First-principles data

rearranged amorphous Al2O3 with OH, then modified by adding 5.4 HF per nm², recoil ejection of AlF2 from the surface, 10.2 eV recoil of AlF2 as a whole along the outward surface normal, 2 Al-O and 1 Al-F bonds to the surface, Al 1.29 Å below the highest atom, 1.11 nm² cell, 0 K, single trajectory, departing fragment = kicked atoms plus any ligands still attached, minus any atoms that broke away / r2SCAN molecular dynamics (remark: may be off, as the trajectory didn't conserve energy well; a learned potential made the glass) / rise of the departing fragment (at 135.04 fs): 3.51 Å / rise of the departing fragment (at 165.04 fs): 4.02 Å / rise of the departing fragment (at 189.19 fs): 4.50 Å / rise of the departing fragment (at 221.09 fs): 5.01 Å / rise of the departing fragment (at 269.17 fs): 5.51 Å
second transition state in the aqueous cleavage of the Si-H bond of Si-H at a corner of a ten-atom cage cut from silicon and capped with H, as on a (111) face (a cluster model of silicon) by OH⁻ with N(CH3)4⁺, 3 further explicit waters, etchant at 1 mol/L, its parts already together, associative path; at this point: Si-H breaks / B3LYP-D4/C-PCM / Si-H distance (bond to the leaving group): 2.295 Å / magnitude of the imaginary frequency: 245 cm-1
β-Si3N4(0001) (6.0 NH2/nm², 6.0 NH/nm²), N atom (in C8H20N3W; bonded to C and W; one of 2 alike) of the adsorbed product of the step N-W(NtBu)2(NMe2)* + NH3 → N-W(NtBu)2(NH2)* + HNMe2 (earlier: W(NtBu)2(NMe2)2 binds at N-H and loses NMe2 as HNMe2), surface coverage 0.67 nm⁻² / HSE06 ΔSCF on r2SCAN+rVV10 geometries (remark: not checked against measurements; the product may have lower forms) / core-level N 1s binding-energy shift (relative to N bonded to C and W in gaseous W(NtBu)2(NMe2)2): -0.92 eV
AlAs4In3 (space group P-43m, no. 215), Ag at the Al position, ordered phase of the alloy / r2SCAN+rVV10 (remark: this charge state isn't settled) / Bader charge of the Ag atom (defect charge 0): 0.13 e
gaseous In(SiH3), name: (silyl)indium / binary-encounter-Bethe (BEB) theory on G0W0 levels//ωB97X-D3(BJ) (remark: not checked against measurements) / total electron-impact ionization cross section at 50 eV: 10.2 Å² / total electron-impact ionization cross section at 70 eV: 10.1 Å² / total electron-impact ionization cross section at 100 eV: 9.40 Å² / total electron-impact ionization cross section at 200 eV: 7.15 Å² / total electron-impact ionization cross section at 500 eV: 4.16 Å² / total electron-impact ionization cross section at 1000 eV: 2.53 Å²
Al(CH3CH(CH2)CH3)2 on Al-terminated NiAl(100) / rev-vdW-DF2 (remark: some starts fell apart, so it may be short-lived) / net Bader charge on the adsorbate: -0.57 e / work function change on adsorption (one adsorbate per 1.0 nm²): -0.27 eV / highest harmonic wavenumber of the adsorbate: 3003 cm-1
hydrolysis of the Si–Si bond in the SiGe cluster model Si(OH)3-Si(SiH3)(GeH3)2 in aqueous solution, microsolvated by 3 additional waters, in pure water, associative channel / ωB97M-V/SMD//B3LYP-D4 (remark: this method missed its lab check) / electronic energy of the product complex relative to the separated reactants: -134.2 kJ/mol
Si nitride Si-N bond cleavage by H2F3⁻ (Si(NHSiH3)F2-NHSiH3 cluster, aqueous phase), 3 added explicit waters, c(etchant) = 1 mol/L, along the associative path / ωB97M-V/SMD//B3LYP-D4 (remark: this method missed its lab check; rough, as its top isn't a saddle; ωB97M-V's Si-N barriers are far below those from measured etch rates) / gas-phase electronic part of the Gibbs energy barrier at 25 °C: 25.9 kJ/mol / continuum solvation part of the Gibbs energy barrier at 25 °C: 46.9 kJ/mol / zero-point part of the Gibbs energy barrier at 25 °C: -13.3 kJ/mol / thermal enthalpy part of the Gibbs energy barrier at 25 °C: 2.4 kJ/mol / entropic (-TΔS) part of the Gibbs energy barrier at 25 °C: -7.5 kJ/mol
amorphous InGaZnO_x (In/Ga/Zn molar ratio 1/1/2), O atom (of a hydroxyl; neighbours In at 2.18 Å (which has 6 O), In at 2.19 Å (6 O); H at 0.970 Å; 0.97 Å from the defect) at interstitial H (charge +1; as a hydroxyl; nearest metals In at 2.7 Å, In at 2.8 Å, Zn at 2.9 Å, Zn at 2.9 Å and Ga at 3.1 Å) / HSE06 on r2SCAN geometries (remark: such values missed their lab check; a learned potential made the glass) / quadrupole coupling C_Q of ¹⁷O: -6.63 MHz / field-gradient asymmetry η: 0.75
amorphous SiO2 with a free OH density of 1.4 nm⁻², etch step (*O)2Si(OH)2 + H2O(g) + H2O(g) → (*O)Si(OH)3 + *OH + H2O(g) (H2O breaking the Si-O back bond, with a second H2O as the proton's relay; once the site has reacted with 1 H2O), initial coordination shell of the reacting Si: 4 O at 1.61, 1.63, 1.63 and 1.64 Å, scissile bond 1.61 Å, supercell area 1.45 nm² / transition-state theory on HSE06-D3(BJ)//r2SCAN+rVV10 (remark: r2SCAN+rVV10 missed its lab check on barriers; a higher saddle may lie on the way; one patch of a glass that a learned potential made; one site of one small amorphous model; the barrier may be largely the molecule's release from another site; the saddle may be that of another motion; the surface is metastable, as it has a lower form) / log10 of the rate constant of crossing the barrier in s⁻¹ (from the adsorbed state, 25 °C): -29.6 / log10 of the rate constant of crossing the barrier in s⁻¹ (from the adsorbed state, 250 °C): -11.1 / log10 of the rate constant of crossing the barrier in s⁻¹ (from the adsorbed state, 600 °C): -1.3
aqueous cleavage of the Si-O bond of Si(OH)2F-OH by F⁻ with NH4⁺, 3 additional explicit water molecules, 1 M preassociated etchant, alternative associative pathway, not the lowest path found / ωB97M-V/SMD//B3LYP-D4 (remark: this method missed its lab check) / Gibbs energy barrier at 25 °C (largest rise from the reactants or any minimum reached first): 50.3 kJ/mol
an extra Rh atom in amorphous SiO2 with one OH group to six Si, charge +1, mean over cells / r²SCAN (remark: the glass is a bond-switching model) / Bader charge of Rh (at the start of migration): 0.75 e / net spin moment (at the start of migration): 2 μB / distance from Rh to its nearest atom (at the start of migration): 2.28 Å / strain energy of the glass (at the start of migration): 0.43 eV
W on Ga's site with added H near the interface of amorphous Al2O3 on β-Ga2O3(-201), 0.3 Å into the β-Ga2O3 from interface 1 / HISS (remark: one site in one model; not checked against measurements) / binding energy (positive if bound) relative to a free H atom (charge +1 before and after): 1.98 eV / binding energy (positive if bound) relative to a free H atom (charge 0 before and after): 3.21 eV / binding energy (positive if bound) relative to a free H atom (Fermi level at the CBM of β-Ga2O3): 2.98 eV
layered hexagonal AlN, held flat, with Si substituted on 6.25% of cation sites and 2.08% of cation sites left vacant for charge compensation, pinned to the wurtzite polymorph's (0001) surface mesh, biaxial in-plane strain of +1%, cation disorder from a single Al44Si3N48 SQS / r²SCAN (remark: not checked against measurements) / lattice constant a: 3.129 Å / lattice constant c: 4.374 Å
gaseous NbO2, name: niobium dioxide / r2SCAN-D4//ωB97X-D3(BJ) / adiabatic electron affinity: 1.66 eV
gas-phase reaction AlMeCl2 → AlCl2 + Me / a collision-limit estimate on ωB97M-V//PBE0-D3(BJ) (remark: not checked against measurements) / log10 of an upper bound on the high-pressure rate constant in s⁻¹ (200 °C): -22.1 / log10 of an upper bound on the high-pressure rate constant in s⁻¹ (300 °C): -15.2 / log10 of an upper bound on the high-pressure rate constant in s⁻¹ (400 °C): -10.3
B-doped silica glass with B/Si = 4/15 (simulated as Si30B8O72), one HF molecule / transition-state theory on rev-vdW-DF2 on r2SCAN+rVV10 geometries (remark: not checked against measurements; the glass is a bond-switching model; uncertain by an order of magnitude or more; a real film may be far more permeable; in some cells one of the path's saddles is unconfirmed, so the barrier may be too low) / log10 of the permeability in mol/(m s Pa) (dilute gas, 200 °C, median over 5 cells): -16.9 / log10 of the permeability in mol/(m s Pa) (dilute gas, 400 °C, median over 5 cells): -16.3 / log10 of the permeability in mol/(m s Pa) (dilute gas, 900 °C, median over 5 cells): -15.7
amorphous InGaZnO_x (In/Ga/Zn molar ratio 10/1/1), O atom (bonded to 1 In and 2 Ga at 1.82 to 2.10 Å), defect-free, melt-quenched sample 6 / LAK on r2SCAN geometries (remark: such values missed their lab check; a learned potential made the glass) / quadrupole coupling C_Q of ¹⁷O: 6.12 MHz
rutile GeO2 (space group P4_2/mnm, no. 136), N-H pair (N_O–H_i), charge 0, Cs symmetry, local vibrational mode: the 2nd highest of 3, a bend or wag of H across its bond to N / r²SCAN / share of the mode's kinetic energy (on the defect's H): 0.96 / share of the mode's kinetic energy (on the defect's N): 0.03 / angle of the motion from the c axis (for the defect's H): 90 degrees
adsorbate-free Al(111) surface, ordered monolayer of the carboxylic acid C8H8O2 (R-COOH → RCOO* + ½ H2, R = benzyl), 1-molecule cell, 3.63 molecules/nm² / rev-vdW-DF2 / mean number of bonds to the surface: 2 per molecule / mean bond length from the molecule's O to the surface's Al: 1.92 Å
H-covered GaN(0001) with a 2×2 N-adatom reconstruction, reaction Ga(CH3)3(g) + H* → Ga(CH3)2* + CH4(g) (exchange with a surface group; the molecule's C atom bonds to the surface group's H atom, and the rest of the molecule stays on the surface) at a surface N adatom, 1.05 nm² supercell / HSE06-D3(BJ)//r2SCAN+rVV10 (remark: not checked against measurements) / adsorption energy before reaction (negative if bound): -0.74 eV
adsorbate-free W(110), one impact of a neutral 25 eV Kr atom, incident perpendicular to a 0 K slab, targeted 0.1 Å from the uppermost W atom, undeflected path passing 0.10 Å from a top W atom and 1.48 Å from one 2.1 Å below the top, depths positive below and negative above the uppermost host atom / r2SCAN molecular dynamics (remark: one trajectory, not a mean) / depth of the projectile (at 1.3 fs): -4.40 Å / depth of the projectile (at 9.8 fs): -3.75 Å / depth of the projectile (at 18.4 fs): -3.10 Å / depth of the projectile (at 27 fs): -2.45 Å / depth of the projectile (at 36.2 fs): -1.82 Å / depth of the projectile (at 42.6 fs): -1.55 Å
GaF3(01-12) at its fivefold site, reaction Ga* + 3 F* + HBr(g) → Ga vacancy + GaF2Br(g) + HF(g) at a top Ga atom (originally bonded to 5 F), 2.01 nm² supercell / rev-vdW-DF2//r2SCAN+rVV10 (remark: r2SCAN+rVV10 missed its lab check on which materials etch) / overall reaction energy per atom removed: 3.18 eV
amorphous gallium zinc oxide with an atomic Ga:Zn ratio of 1:1, O atom (neighbours Ga at 1.85 Å (which has 4 O), Ga at 2.00 Å (6 O), Zn at 2.04 Å (4 O), Zn at 2.18 Å (3 O); 2.87 Å from the defect) at an O vacancy (charge 0; the missing O was bonded to 1 Ga and 2 Zn; nearest metals Zn at 1.4 Å, Ga at 1.7 Å, Zn at 1.9 Å, Ga at 3.1 Å and Ga at 3.4 Å), broadened by 1 eV, energy scale aligned to the experimental peak of ZnO / LAK with a full core hole on r2SCAN geometries (remark: such values missed their lab check; a learned potential made the glass) / onset of the O K-edge absorption (where the cross-section reaches 0.25 Mb): 532.56 eV / centroid of the O K-edge absorption (over 528 to 548 eV): 538.51 eV / peak energy of the O K-edge absorption (1st of 2 peaks): 535.2 eV / peak energy of the O K-edge absorption (2nd of 2 peaks): 540.2 eV
a bilayer of α-In2Se3-type Al2Te3 (fourfold side down) on α-In2Se3-type Al2Te3 (fourfold side up) sliding from AcBbA BcCaB to AcBbA CaAbC stacking, sites lettered from the bottom, anions in capitals / optB86b-vdW (remark: not checked against measurements) / lattice constant (fixed at the lone layer's): 4.090 Å / change in the electrostatic potential step (vacuum above minus below): 36.3 mV / switchable 2D polarization (half the magnitude of the change in the vertical dipole per area): 0.161 pC/m / 2D elastic constant C11 of one layer: 77.4 N/m / 2D elastic constant C12 of one layer: 26.6 N/m
amorphous indium zinc oxide with an atomic In:Zn ratio of 2:1, O atom (bonded to 2 In and 2 Zn; 3.09 Å from the defect) at an O vacancy with one H 3.7 Å away (charge -1; as H on metal; the missing O was bonded to 1 In and 2 Zn; the metals nearest to the vacant site are Zn at 1.7 Å, In at 1.8 Å, Zn at 1.8 Å, Zn at 3.0 Å and In at 3.4 Å) / HSE06 on r2SCAN geometries (remark: such values missed their lab check; a learned potential made the glass; it may ionize in a larger cell; metals trap two of the electrons, and in HSE06 such forms are almost never as stable as charge +1) / quadrupole coupling C_Q of ¹⁷O: 4.62 MHz
amorphous Ga-Zn oxide (Ga:Zn = 2:1), O atom (bonded to 2 Ga and 1 Zn at 1.84 to 2.07 Å) (the higher in coupling of 2 such), defect-free, quenched sample 5 / r2SCAN with semicore states (remark: such values missed their lab check; a learned potential made the glass) / quadrupole coupling C_Q of ¹⁷O: 5.47 MHz
SiTi (space group Pnma, no. 62), freestanding 1.02-nm-diameter nanowire oriented along the [010] direction, 20-atom Ti10Si10 repeat unit, axial transport at 300 K / r²SCAN (remark: not checked against measurements; magnetic here, unlike the bulk, perhaps spuriously; another spin state competes) / ballistic conductance (Fermi level shifted by -0.2 eV): 4.02 G₀ / ballistic conductance (Fermi level shifted by -0.1 eV): 2.58 G₀ / ballistic conductance (Fermi level shifted by +0.1 eV): 2.95 G₀ / ballistic conductance (Fermi level shifted by +0.2 eV): 2.59 G₀
the transition state of the gas-phase ligand exchange Mo(CH2CHCH2)Cp(CO)2 + BCl3 → MoCpCl(CO)2 + BCl2CH2CHCH2, singlet path, step 2 of 2 / ωB97X-D3(BJ) / Mo-C distance (bond that the reaction breaks): 2.58 Å / Mo-C Mayer bond order (bond that the reaction breaks): 0.79 / B-Cl distance (bond that the reaction breaks): 3.62 Å / B-Cl Mayer bond order (bond that the reaction breaks): 0.04 / Mo-Cl distance (bond that the reaction forms): 2.50 Å / Mo-Cl Mayer bond order (bond that the reaction forms): 0.82
gas-phase ligand exchange between GeH2Cl2 and AlH3 to form GeH3Cl and AlH2Cl / PBE0-D3(BJ)//ωB97X-D3(BJ) (remark: not checked against measurements) / activation enthalpy at 298 K (from separated reactants, singlet path): -23.6 kJ/mol
lone Rh adatom on Cl/Si(111) with every first-layer Si atom bearing one Cl / r2SCAN+rVV10 (remark: this method missed its lab check on barriers; the adatom is metastable, as it's lower once it enters or rearranges the surface; it may sink or react before it hops; it lies within the top layers, so is no ordinary adatom; the saddle lies beneath the surface; may depend on the cell and k-mesh) / hopping diffusion barrier in the easiest direction: 0.213 eV
monoclinic HfO2, C-La pair (C_O–La_Hf), O site with Hf coordination number 3 and average bond distance 2.08 Å, supercell moment 1 μB for charge +2, 2 μB for charge +1, metastable atomic arrangement for charge +1 / HISS (remark: it has rearranged away from the named sites; one charge is never the lowest (negative U); this method missed its lab check) / transition level above valence band (+2/+1): 4.65 eV / transition level below conduction band (+2/+1): 1.92 eV